Simulation summary

formula & case & functional & remark & gain ΔN_s in sphere-integrated s-state occupation, referenced to the same atom in the defect-free system \\
\hline
amorphous form of InGaZnO4 & Ga atom (with a share of the trapped electrons; neighbours O at 1.90, 1.90 and 1.91 Å; nearest metal Zn at 2.49 Å; 1.42 Å from the defect) at an O vacancy (charge 0; the missing O was bonded to 2 Ga and 2 Zn; nearest metals Ga at 1.4 Å, Zn at 1.6 Å, Zn at 2.3 Å, Ga at 2.4 Å and Zn at 3.5 Å) & r2SCAN & a learned potential made the glass & 0.08 \\